Calculated properties

indium monotelluride (InTe) (space group P-3m1, No. 164) / HSE06+D3 (remark: doubtful: two programs disagree under rVV10) / ρ<sub>calc</sub> 5.563 g cm⁻³ [lab value: InTe (tetragonal, I4/mcm): density 6.29 g/cm³]
Cu2 Ga1 Si1 (space group P4/mmm, No. 123) / r²SCAN / ρ<sub>calc</sub> 7.141 g cm⁻³ / ⟨d<sub>NN</sub>⟩ 2.607 Å / cell parameter a 2.646 Å / unit-cell parameter c 7.470 Å / ⟨d<sub>NN</sub>⟩ (Cu site, 13-fold coordination) 2.718 Å
Au1 Mg1 Zn1 (space group Pm, No. 6) / PBEsol / ρ<sub>calc</sub> 9.739 g cm⁻³ / ⟨d<sub>NN</sub>⟩ 2.788 Å / cell parameter a 4.017 Å / b-axis lattice constant 3.924 Å / unit-cell parameter c 6.511 Å / lattice parameter β (conventional cell) 107.8 deg
tetragonal silver indium sulfide / r²SCAN / ρ<sub>calc</sub> 4.836 g cm⁻³ / ⟨d<sub>NN</sub>⟩ 2.501 Å / cell parameter a 5.897 Å / unit-cell parameter c 11.33 Å / mean bond length at the S site for 4-fold coordination 2.521 Å [lab value: density 5 g/cm³ (chalcopyrite, X-ray), a = 5.828, c = 11.19 Å (chalcopyrite, 298 K, low-temperature form)]
C2 Ge2 Nb3 Sn1 (space group Pmm2, No. 25) / PBEsol / ρ<sub>calc</sub> 6.505 g cm⁻³ / ⟨d<sub>NN</sub>⟩ 2.206 Å / cell parameter a 3.156 Å / b-axis lattice constant 3.315 Å / unit-cell parameter c 13.83 Å / ⟨d<sub>NN</sub>⟩ (Nb site, 2-fold coordination) 2.019 Å
HfZrCu2 (space group P4mm) / r²SCAN / ρ<sub>calc</sub> 9.691 g cm⁻³ / ⟨d<sub>NN</sub>⟩ 2.694 Å / cell parameter a 3.278 Å / unit-cell parameter c 6.327 Å / ⟨d<sub>NN</sub>⟩ (Cu site, 14-fold coordination) 2.933 Å
Al1 In2 P3 (space group Cmc2<sub>1</sub>, No. 36) / r²SCAN / ρ<sub>calc</sub> 4.061 g cm⁻³ / ⟨d<sub>NN</sub>⟩ 2.429 Å / cell parameter a 12.18 Å / b-axis lattice constant 7.036 Å / unit-cell parameter c 6.670 Å / mean distance between the P site and its first-shell neighbors 2.372 Å
Al1 Ga1 S1 Se2 Te1 Zn1 (space group P1, No. 1) / PBEsol / ρ<sub>calc</sub> 4.662 g cm⁻³ / ⟨d<sub>NN</sub>⟩ 2.377 Å / cell parameter a 5.542 Å / b-axis lattice constant 5.631 Å / unit-cell parameter c 6.653 Å / ⟨d<sub>NN</sub>⟩ (Al site, 4-fold coordination) 2.430 Å
SrCa4CdS6 (space group C2/m) / HSE06 / ρ<sub>calc</sub> 3.270 g cm⁻³ / ⟨d<sub>NN</sub>⟩ 2.798 Å / cell parameter a 6.979 Å / b-axis lattice constant 12.20 Å / unit-cell parameter c 6.972 Å / lattice parameter β (conventional cell) 109.0 deg
Ge1 Si3 (space group Fm-3m, No. 225) / r²SCAN / ρ<sub>calc</sub> 4.189 g cm⁻³ / ⟨d<sub>NN</sub>⟩ 2.723 Å / cell parameter a 6.289 Å / ⟨d<sub>NN</sub>⟩ (Si site, 8-fold coordination) 2.723 Å
Zn6S3Se2Te (space group P31m) / r²SCAN / ρ<sub>calc</sub> 4.862 g cm⁻³ / ⟨d<sub>NN</sub>⟩ 2.383 Å / cell parameter a 6.852 Å / unit-cell parameter c 6.502 Å / ⟨d<sub>NN</sub>⟩ (Zn site, 4-fold coordination) 2.431 Å
lead sulfide (PbS) (space group P4/nmm, No. 129) / r²SCAN+rVV10 / ρ<sub>calc</sub> 7.681 g cm⁻³ / ⟨d<sub>NN</sub>⟩ 2.837 Å / cell parameter a 5.065 Å / unit-cell parameter c 4.033 Å / ⟨d<sub>NN</sub>⟩ (S site, 4-fold coordination) 2.837 Å [lab value: PbS (Fm-3m): density 7.61 g/cm³ (298 K)]
Al2 Ca1 S1 Se3 (space group Ccc2, No. 37) / r²SCAN / ρ<sub>calc</sub> 3.496 g cm⁻³ / ⟨d<sub>NN</sub>⟩ 2.435 Å / cell parameter a 6.151 Å / b-axis lattice constant 10.64 Å / unit-cell parameter c 10.53 Å / mean bond length at the Se site for 2-fold coordination 2.399 Å
In3GaP4 (space group Amm2) / r²SCAN / ρ<sub>calc</sub> 4.356 g cm⁻³ / ⟨d<sub>NN</sub>⟩ 2.464 Å / cell parameter a 4.098 Å / b-axis lattice constant 10.12 Å / unit-cell parameter c 9.887 Å / mean bond length at the Ga site for 4-fold coordination 2.417 Å
Ca1 Cu2 Sr3 (space group P4/mmm, No. 123) / r²SCAN / ρ<sub>calc</sub> 3.557 g cm⁻³ / ⟨d<sub>NN</sub>⟩ 3.345 Å / cell parameter a 3.810 Å / unit-cell parameter c 13.83 Å / ⟨d<sub>NN</sub>⟩ (Cu site, 8-fold coordination) 3.268 Å
CaSiPAs (space group I212121) / r²SCAN / ρ<sub>calc</sub> 3.156 g cm⁻³ / ⟨d<sub>NN</sub>⟩ 2.431 Å / cell parameter a 6.680 Å / b-axis lattice constant 6.712 Å / unit-cell parameter c 8.171 Å / ⟨d<sub>NN</sub>⟩ (Ca site, 4-fold coordination) 2.930 Å